Calculated properties

Calculations on Sn$_{3}$Au$_{2}$(0001) (space group P6$_{3}$/mmc, hexagonal) (6.6 Å thin film) with rev-vdW-DF2 (remark: doubtful: it includes the strain energy of another functional's geometry) yield a surface energy of 0.64 J/m2.

With r²SCAN, we obtain for Ag$_{3}$PdSr$_{2}$Sb$_{4}$ (space group P$\bar{4}$m2, tetragonal) a D(E) averaged from about 0.4 eV below to about 0.4 eV above E$_{F}$ of 0.351 states/eV per atom.

With DFT-LDA, we obtain for S$_{\mathrm{Cl}}$ in Sr$_{2}$CN$_{2}$ClBr (space group Cm, monoclinic) (site fraction 1/6) a net magnetic moment of the simulation cell (spin only) of 0.999 μB and a maximum local spin moment of 0.419 μB.

Calculations on a neutral Sc vacancy in ScZrBi (space group I4/mmm) (30-atom cell) with BEEF-vdW yield a D(E) averaged from about 0.4 eV below to about 0.4 eV above E$_{F}$ of 0.991 states/eV per atom.

With r²SCAN, we obtain for RbKCs$_{2}$As$_{6}$ (space group Fmm2, orthorhombic) (remark: doubtful: the cell and its end members may not have kept one structure) an energy of mixing ΔE$_{mix}$ (reference states: CsRbAs$_{3}$ and CsKAs$_{3}$, both in space group Fmmm) of 1.727 meV atom⁻¹.

With N12, we obtain for In$_{3}$Pd (space group Cmcm, orthorhombic) (remark: doubtful: it relaxed to a cell whose proportions differ from the given one's by over 8%) a cell volume per atom of 21.2 A^3/atom.

Calculations on PtLi$_{3}$NaO$_{4}$ (space group Cm, monoclinic) with MACE-MPA-0 (machine-learned potential) yield a bulk elastic modulus of 52 GPa.

Calculations on V$_{4}$GaIn$_{3}$O$_{16}$ (space group C2, monoclinic) with GGA-PBEsol yield a formation energy per atom of -2.10 eV atom⁻¹.

With r²SCAN, we obtain for CoRuTaMg (space group F$\bar{4}$3m, cubic) a D(E) averaged from about 0.4 eV below to about 0.4 eV above E$_{F}$ of 0.236 states/eV per atom.

Calculations on the (010) surface of In3Ga2As4Sb (space group Cm) (8.5 Å film) with HSE yield a calculated energy gap of 1.57 eV.

With rev-vdW-DF2, we obtain for Ti$_{\mathrm{Hf}}$ in a sheet of hafnium disulfide (Ti doping level: 6.25%) a CBM depth below vacuum of 5.62 eV.

Calculations on BiInMg$_{2}$(100) (space group Pmmn, orthorhombic) (8.0 Å thin film) with HSE (remark: doubtful: it includes the strain energy of another functional's geometry) yield a surface energy of 0.29 J/m2.